* hexagonal LaPt<sub>4</sub>Pd (space group P-6m2), In<sub>Pd</sub>, 1/6 substitution: r2SCAN+SOC DOS near E<sub>F</sub> (about ±0.4 eV) 0.639 states/eV per atom
* Sc4SnBiN2 (space group P-6m2), neutral Bi-on-Sn antisite, 32-atom cell: DFT (PBEsol) DOS near E<sub>F</sub> (about ±0.4 eV) 0.448 states/eV per atom
* cubic EuPt<sub>4</sub>In (space group F-43m): r2SCAN-L DOS near E<sub>F</sub> (about ±0.4 eV) 1.481 states/eV per atom, spin polarisation in the vicinity of the Fermi level 74.79 %, largest local spin magnetic moment μ<sub>spin</sub> 6.398 μ_B
* fluorite-type PtSn2 (space group Fm-3m), W substituting for Sn, 1 in 16: BEEF-vdW DOS near E<sub>F</sub> (about ±0.4 eV) 0.448 states/eV per atom